Relaxed structures from a DFT study of the Al vacancy at the perfect basal screw dislocation in AlN (P63mc)

They can include metastable forms and reference structures, such as a clean host or a free molecule. Learned potentials proposed many of the starting structures, and made any amorphous part.

The defect in the dipole's cell (Al287N288, charge -3), relaxed in r2SCAN:
575
Lattice="16.2484 -14.9327 1.5532 16.1962 14.9327 -1.5536 0 0 12.4276" pbc="T T T"
N 22.72 7.168 -0.658
Al 10.126 7.76 -0.584
Al 20.931 7.753 -0.482
N 20.936 9.659 -0.453
N 20.925 4.712 -0.384
Al 11.935 5.278 -0.385
N 11.923 7.169 -0.43
N 17.311 7.184 -0.364
Al 15.52 7.768 -0.355
Al 11.925 10.247 -0.432
Al 20.918 2.801 -0.273
N 15.519 4.693 -0.281
Al 17.315 5.285 -0.298
N 15.523 9.663 -0.349
Al 17.319 10.25 -0.349
N 17.32 12.147 -0.276
N 11.921 2.183 -0.166
Al 15.523 12.74 -0.243
N 17.307 2.213 -0.135
Al 15.525 2.794 -0.141
N 15.553 -0.291 0.111
N 20.957 -0.293 0.126
Al 17.348 0.313 0.073
Al 22.73 0.322 0.108
Al 11.959 0.28 0.153
N 3.781 2.189 0.192
Al 29.062 2.795 0.202
Al 15.571 -2.188 0.254
N 10.2 -0.322 0.348
N 11.967 -2.806 0.352
Al 20.978 -2.184 0.352
N 25.43 2.191 0.371
Al 10.179 -2.211 0.498
Al 7.44 2.78 0.526
N 10.171 -5.279 0.621
Al 22.765 -4.662 0.629
N 22.753 -2.787 0.609
N 7.437 4.673 0.589
Al 25.446 5.251 0.593
Al 6.538 -4.702 0.922
Al 23.644 7.747 0.86
N 26.386 -5.289 0.959
N 6.524 -2.792 0.958
Al 23.666 2.77 0.991
N 23.662 4.681 0.958
Al 9.221 5.267 0.958
N 9.211 7.16 0.953
Al 26.399 -2.19 1.106
N 20.011 7.187 1.089
Al 12.824 7.767 1.133
N 12.83 9.655 1.131
Al 20.023 10.24 1.114
N 28.195 -2.802 1.231
Al 4.733 -2.22 1.174
N 9.175 2.173 1.236
N 12.834 4.682 1.197
Al 20.02 5.286 1.164
N 14.618 7.177 1.199
Al 18.22 7.766 1.178
N 18.223 9.665 1.194
Al 14.619 10.254 1.207
N 26.457 -0.316 1.333
Al 6.483 0.308 1.306
N 19.994 2.213 1.334
N 18.218 4.705 1.261
Al 14.626 5.281 1.256
N 14.627 12.147 1.295
Al 18.224 12.731 1.284
N 4.724 -0.318 1.38
N 14.616 2.197 1.43
Al 12.832 2.788 1.373
Al 18.219 2.802 1.389
N 31.783 -0.295 1.468
Al 1.121 0.295 1.478
Al 28.189 0.297 1.462
N 18.25 -0.283 1.649
Al 14.651 0.295 1.643
Al 20.049 0.318 1.629
N 14.666 -12.732 1.688
Al 18.248 -12.14 1.71
N 12.87 -0.307 1.723
N 28.169 2.202 1.748
N 18.266 -10.242 1.847
N 14.664 -2.788 1.825
Al 18.267 -2.18 1.814
Al 4.686 2.798 1.787
N 12.889 -10.24 1.923
Al 14.673 -9.652 1.859
Al 20.055 -9.643 1.934
N 14.671 -7.755 1.917
Al 18.265 -7.157 1.933
N 18.265 -5.266 1.916
Al 14.67 -4.683 1.911
N 20.049 -2.777 1.915
Al 12.872 -2.205 1.876
Al 9.223 0.257 1.895
N 6.438 2.161 1.945
Al 26.372 2.785 1.917
N 20.056 -7.754 2.021
Al 12.871 -7.175 1.986
N 12.877 -5.279 1.995
Al 20.064 -4.666 1.987
N 23.746 -0.292 1.997
N 9.24 -2.79 2.097
N 26.387 4.688 2.108
Al 6.507 5.27 2.132
N 9.245 -7.767 2.165
Al 23.668 -7.166 2.245
N 23.677 -5.277 2.213
Al 9.252 -4.696 2.188
Al 23.678 -2.16 2.174
N 22.725 7.174 2.438
N 7.459 -5.273 2.456
Al 25.466 -4.671 2.492
Al 7.456 -2.209 2.499
Al 22.73 5.262 2.508
Al 10.121 7.769 2.524
N 25.461 -2.787 2.609
N 10.147 4.672 2.558
Al 20.931 7.757 2.622
N 3.819 -2.793 2.729
N 7.504 -0.311 2.711
N 22.657 2.197 2.668
N 20.922 4.717 2.719
Al 11.932 5.281 2.723
N 11.918 7.173 2.678
N 17.312 7.185 2.739
N 20.936 9.662 2.65
Al 11.917 10.254 2.678
Al 29.075 -2.188 2.818
Al 10.146 2.788 2.778
Al 20.908 2.81 2.848
N 15.523 4.693 2.823
Al 17.32 5.287 2.806
Al 15.52 7.769 2.751
N 15.524 9.664 2.758
Al 17.319 10.251 2.757
N 17.321 12.148 2.83
Al 25.412 0.266 2.896
N 11.919 2.183 2.941
Al 15.525 12.74 2.864
N 2.031 -0.302 3.002
N 29.096 -0.296 3.002
Al 3.811 0.298 2.982
Al 30.868 0.298 3.045
N 17.306 2.208 2.966
Al 15.523 2.793 2.964
N 17.352 -12.738 3.24
N 15.553 -0.293 3.211
N 20.917 -0.288 3.245
Al 17.346 0.308 3.174
Al 15.56 -12.142 3.258
Al 11.956 0.281 3.26
Al 22.69 0.33 3.345
N 3.779 2.19 3.298
Al 29.063 2.788 3.315
N 15.577 -10.243 3.397
Al 17.364 -9.648 3.408
N 17.354 -2.779 3.378
Al 15.566 -2.191 3.36
N 20.96 -10.239 3.488
Al 11.972 -9.659 3.5
N 11.965 -7.756 3.547
N 17.365 -7.754 3.478
Al 15.57 -7.164 3.47
N 15.571 -5.27 3.466
Al 17.367 -4.671 3.46
N 11.966 -2.805 3.458
Al 20.956 -2.179 3.473
N 10.199 -0.32 3.455
N 25.406 2.202 3.452
Al 20.963 -7.16 3.593
N 20.963 -5.271 3.563
Al 11.967 -4.7 3.555
Al 10.18 -2.208 3.605
Al 7.441 2.78 3.634
Al 10.162 -7.185 3.702
N 10.171 -5.278 3.725
Al 22.757 -4.659 3.738
N 22.734 -2.779 3.705
N 7.437 4.673 3.696
Al 25.452 5.258 3.705
N 22.754 -7.769 3.774
Al 6.536 -4.689 4.033
N 23.663 4.702 4.039
Al 23.647 7.755 3.967
N 26.376 -5.274 4.066
N 6.522 -2.785 4.065
Al 23.654 2.794 4.098
Al 9.22 5.272 4.065
N 9.209 7.166 4.059
Al 26.378 -2.161 4.226
N 20.01 7.191 4.19
Al 12.822 7.77 4.239
N 12.829 9.657 4.235
Al 20.023 10.242 4.222
N 28.176 -2.793 4.341
Al 4.732 -2.214 4.282
N 9.175 2.172 4.344
N 12.833 4.684 4.302
Al 20.016 5.291 4.274
N 14.617 7.178 4.304
Al 18.219 7.767 4.284
N 18.223 9.666 4.3
Al 14.619 10.254 4.314
Al 6.484 0.309 4.414
N 19.984 2.222 4.442
N 18.215 4.707 4.364
Al 14.625 5.282 4.361
N 14.628 12.147 4.4
Al 18.225 12.732 4.39
N 4.724 -0.314 4.486
N 26.385 -0.297 4.456
N 14.613 2.196 4.534
Al 12.83 2.789 4.479
Al 18.21 2.804 4.497
N 31.789 -0.295 4.571
Al 1.123 0.297 4.583
Al 28.14 0.291 4.582
Al 14.647 0.295 4.746
N 14.665 -12.734 4.797
Al 18.247 -12.14 4.816
N 12.867 -0.308 4.827
N 18.229 -0.285 4.75
Al 20.019 0.326 4.757
N 14.662 -2.79 4.931
Al 18.256 -2.181 4.927
N 28.161 2.198 4.855
Al 4.685 2.798 4.894
N 12.887 -10.244 5.027
N 18.265 -10.243 4.954
Al 14.672 -9.654 4.965
Al 20.054 -9.643 5.042
N 14.67 -7.756 5.023
Al 18.263 -7.158 5.041
N 18.262 -5.269 5.024
Al 14.669 -4.684 5.019
N 20.036 -2.779 5.022
Al 12.872 -2.205 4.983
N 23.648 -0.266 4.986
Al 9.223 0.257 5.004
Al 26.358 2.755 5.026
N 20.054 -7.756 5.128
Al 12.871 -7.175 5.093
N 12.876 -5.279 5.102
Al 20.06 -4.665 5.1
N 6.438 2.161 5.052
N 9.241 -2.788 5.203
N 26.392 4.677 5.207
Al 6.507 5.27 5.239
N 9.248 -7.76 5.271
N 23.67 -5.263 5.322
Al 9.254 -4.693 5.294
Al 23.648 -2.136 5.279
Al 23.665 -7.156 5.356
N 22.72 7.193 5.532
N 7.46 -5.268 5.559
Al 25.456 -4.65 5.603
Al 7.456 -2.21 5.61
Al 22.732 5.29 5.599
Al 10.119 7.778 5.63
N 25.44 -2.763 5.722
N 22.66 2.223 5.728
N 10.148 4.672 5.663
Al 20.928 7.76 5.728
N 3.82 -2.791 5.835
N 7.503 -0.312 5.82
N 20.923 4.729 5.825
Al 11.932 5.283 5.83
N 11.916 7.176 5.784
N 17.31 7.186 5.844
N 20.933 9.664 5.756
Al 11.919 10.255 5.784
Al 29.076 -2.184 5.924
Al 10.147 2.788 5.885
N 15.517 4.693 5.926
Al 17.313 5.287 5.911
Al 15.519 7.769 5.857
N 15.525 9.663 5.863
Al 17.32 10.251 5.864
N 17.323 12.148 5.935
N 11.921 2.182 6.048
Al 20.91 2.821 5.959
Al 15.528 12.741 5.968
N 2.033 -0.301 6.107
N 29.11 -0.294 6.095
Al 3.813 0.297 6.09
Al 30.876 0.3 6.142
N 17.295 2.209 6.067
Al 15.518 2.794 6.07
Al 25.291 0.231 6.187
N 17.352 -12.737 6.347
N 15.538 -0.294 6.313
N 20.902 -0.279 6.338
Al 17.329 0.309 6.28
Al 15.56 -12.141 6.365
Al 11.959 0.279 6.368
Al 22.67 0.363 6.445
N 3.781 2.188 6.405
Al 29.059 2.795 6.418
N 15.575 -10.243 6.504
Al 17.363 -9.648 6.515
N 17.349 -2.782 6.487
Al 15.565 -2.19 6.469
N 20.96 -10.239 6.595
Al 11.97 -9.662 6.604
N 17.363 -7.756 6.585
Al 15.569 -7.165 6.578
N 15.568 -5.272 6.574
Al 17.365 -4.671 6.57
N 11.968 -2.804 6.566
Al 20.941 -2.166 6.587
N 10.2 -0.323 6.564
N 25.408 2.208 6.568
N 11.967 -7.757 6.652
Al 20.965 -7.159 6.7
N 20.967 -5.275 6.667
Al 11.968 -4.699 6.663
Al 10.179 -2.212 6.715
Al 7.441 2.777 6.74
Al 10.166 -7.176 6.809
N 10.172 -5.273 6.83
N 22.717 -2.752 6.814
N 7.437 4.67 6.802
Al 25.473 5.277 6.801
N 22.754 -7.771 6.881
Al 22.754 -4.633 6.85
Al 6.539 -4.703 7.147
Al 23.665 2.866 7.139
N 23.707 4.765 7.08
Al 23.637 7.7 7.096
N 26.374 -5.263 7.17
N 6.524 -2.793 7.175
Al 9.22 5.271 7.169
N 9.208 7.163 7.162
Al 26.391 -2.145 7.341
N 20.004 7.197 7.291
Al 12.825 7.769 7.345
N 12.834 9.655 7.339
Al 20.025 10.228 7.334
N 28.185 -2.797 7.446
Al 4.733 -2.222 7.392
N 12.834 4.683 7.408
Al 20.002 5.3 7.38
N 14.619 7.176 7.411
Al 18.218 7.768 7.392
N 18.22 9.666 7.408
Al 14.622 10.254 7.419
Al 6.484 0.306 7.522
N 9.176 2.171 7.45
N 19.97 2.212 7.528
N 18.2 4.706 7.464
Al 14.627 5.281 7.469
N 14.637 12.146 7.505
Al 18.226 12.728 7.498
N 4.724 -0.319 7.594
N 26.501 -0.293 7.579
N 14.617 2.196 7.644
Al 12.833 2.788 7.587
Al 18.209 2.8 7.598
N 31.794 -0.294 7.673
Al 1.128 0.297 7.688
Al 28.206 0.31 7.685
N 18.199 -0.284 7.837
N 23.911 -0.216 7.804
N 14.664 -12.731 7.903
Al 18.249 -12.139 7.923
N 12.871 -0.307 7.937
Al 14.654 0.294 7.858
Al 20.02 0.31 7.878
N 14.664 -2.789 8.041
Al 18.268 -2.172 8.034
N 28.169 2.214 7.965
Al 4.686 2.797 8.001
N 12.885 -10.238 8.134
N 18.266 -10.242 8.061
Al 14.67 -9.652 8.072
Al 20.055 -9.642 8.149
N 14.671 -7.755 8.131
Al 18.263 -7.16 8.148
N 18.259 -5.274 8.132
Al 14.669 -4.684 8.127
N 20.033 -2.805 8.118
Al 12.873 -2.204 8.091
Al 9.224 0.255 8.111
Al 26.353 2.766 8.134
N 20.056 -7.754 8.236
Al 12.87 -7.177 8.201
N 12.876 -5.28 8.21
Al 20.06 -4.668 8.202
N 6.438 2.159 8.159
N 9.239 -2.797 8.312
N 26.382 4.677 8.328
Al 6.507 5.269 8.344
N 9.265 -7.748 8.375
N 23.672 -5.262 8.422
Al 9.247 -4.709 8.405
Al 23.636 -2.011 8.365
Al 23.665 -7.152 8.46
N 7.457 -5.295 8.673
Al 25.45 -4.63 8.704
Al 7.456 -2.215 8.717
N 22.685 2.69 8.694
Al 22.721 5.011 8.724
N 22.722 7.098 8.653
Al 10.124 7.769 8.728
N 25.438 -2.741 8.829
N 10.148 4.672 8.769
Al 20.949 7.709 8.837
N 3.82 -2.8 8.945
N 7.504 -0.315 8.927
N 20.84 4.747 8.94
Al 11.934 5.279 8.936
N 11.92 7.171 8.89
N 20.937 9.638 8.865
Al 11.924 10.254 8.885
Al 29.086 -2.182 9.024
Al 10.148 2.787 8.991
Al 20.908 2.813 9.025
N 15.521 4.691 9.037
Al 17.32 5.283 9.021
N 17.313 7.183 8.954
Al 15.522 7.767 8.965
N 15.524 9.662 8.971
Al 17.319 10.25 8.972
N 17.323 12.147 9.044
Al 25.325 0.278 9.119
Al 15.528 12.74 9.076
N 2.033 -0.303 9.216
N 29.141 -0.292 9.204
Al 3.813 0.296 9.198
N 11.921 2.182 9.155
N 17.307 2.208 9.183
Al 15.527 2.791 9.18
Al 30.896 0.304 9.252
N 15.552 -0.291 9.429
N 20.784 -0.327 9.396
Al 17.356 0.303 9.394
N 17.354 -12.737 9.453
Al 15.562 -12.139 9.47
Al 11.959 0.279 9.475
N 3.781 2.188 9.513
Al 29.066 2.8 9.526
N 15.576 -10.242 9.61
Al 17.364 -9.648 9.622
N 17.357 -2.775 9.599
Al 15.571 -2.188 9.577
N 20.961 -10.241 9.701
Al 11.966 -9.664 9.718
N 17.364 -7.757 9.694
Al 15.571 -7.163 9.685
N 15.572 -5.269 9.681
Al 17.37 -4.666 9.675
N 11.968 -2.805 9.673
Al 20.965 -2.111 9.668
N 10.201 -0.325 9.67
N 25.397 2.173 9.684
N 11.968 -7.759 9.763
Al 20.968 -7.154 9.806
N 20.973 -5.268 9.775
Al 11.967 -4.7 9.771
Al 10.178 -2.215 9.82
Al 7.441 2.778 9.847
Al 10.165 -7.183 9.92
N 10.173 -5.277 9.943
Al 22.76 -4.613 9.939
N 22.753 -2.728 9.913
N 7.438 4.671 9.909
Al 25.439 5.253 9.929
N 22.755 -7.772 9.984
Al 6.535 -4.712 10.249
Al 23.614 2.702 10.248
Al 23.631 7.7 10.166
N 26.384 -5.277 10.259
N 6.523 -2.798 10.281
N 23.692 4.682 10.326
Al 9.221 5.271 10.275
N 9.212 7.165 10.268
Al 26.399 -2.16 10.426
N 20.005 7.194 10.42
N 12.831 9.654 10.447
Al 20.026 10.226 10.432
N 28.197 -2.796 10.545
Al 4.733 -2.222 10.497
N 12.836 4.681 10.516
Al 20.003 5.292 10.495
N 14.619 7.176 10.519
Al 12.825 7.766 10.451
Al 18.219 7.766 10.5
N 18.22 9.665 10.516
Al 14.621 10.253 10.526
N 26.478 -0.294 10.612
Al 6.484 0.307 10.628
N 9.176 2.171 10.556
N 19.999 2.229 10.648
N 18.202 4.705 10.588
Al 14.628 5.28 10.576
N 14.632 12.147 10.613
Al 18.226 12.727 10.605
N 4.724 -0.319 10.701
Al 12.834 2.787 10.694
Al 18.224 2.799 10.71
N 31.796 -0.295 10.788
Al 1.13 0.296 10.799
Al 28.199 0.305 10.761
N 14.618 2.196 10.752
Al 20.075 0.318 10.901
N 14.671 -12.728 11.011
Al 18.249 -12.14 11.03
N 12.873 -0.307 11.044
N 18.233 -0.271 10.986
Al 14.656 0.295 10.965
N 14.665 -2.788 11.148
Al 18.28 -2.163 11.135
N 28.163 2.209 11.066
Al 4.686 2.798 11.108
N 12.89 -10.236 11.244
N 18.266 -10.243 11.168
Al 14.674 -9.651 11.179
N 14.672 -7.754 11.238
N 18.266 -5.269 11.236
Al 14.67 -4.683 11.233
N 20.053 -2.784 11.241
Al 12.874 -2.205 11.197
Al 9.223 0.255 11.216
Al 26.349 2.778 11.232
Al 20.056 -9.642 11.254
N 20.057 -7.755 11.34
Al 12.871 -7.177 11.308
Al 18.266 -7.157 11.253
N 12.877 -5.28 11.317
Al 20.067 -4.659 11.305
N 6.438 2.16 11.266
N 9.238 -2.796 11.419
N 23.951 -0.374 11.444
N 26.394 4.68 11.434
N 9.253 -7.765 11.485
N 23.678 -5.265 11.523
Al 9.246 -4.707 11.51
Al 23.721 -2.169 11.505
Al 6.508 5.269 11.45
Al 23.666 -7.157 11.56
N 7.456 -5.297 11.775
Al 25.479 -4.683 11.808
Al 7.456 -2.213 11.82
Al 22.737 5.252 11.835
N 25.506 -2.822 11.929
N 10.148 4.673 11.877
N 3.82 -2.801 12.05
N 7.504 -0.313 12.033
N 22.671 2.18 11.976
Al 29.081 -2.187 12.13
Al 10.147 2.787 12.097
Al 25.498 0.249 12.211
N 2.033 -0.304 12.326
N 29.111 -0.293 12.309
Al 3.812 0.296 12.305
Al 30.879 0.3 12.359
N 17.355 -12.738 12.561
Al 15.564 -12.139 12.579
N 15.578 -10.241 12.718
Al 17.366 -9.647 12.728
N 17.358 -2.776 12.7
N 20.961 -10.239 12.808
Al 11.971 -9.66 12.823
N 17.366 -7.754 12.799
Al 15.571 -7.163 12.791
N 15.573 -5.269 12.788
Al 17.37 -4.667 12.777
N 11.965 -7.756 12.87
Al 20.965 -7.16 12.911
N 20.969 -5.273 12.883
Al 11.966 -4.701 12.876
Al 10.159 -7.186 13.023
N 22.756 -7.77 13.09
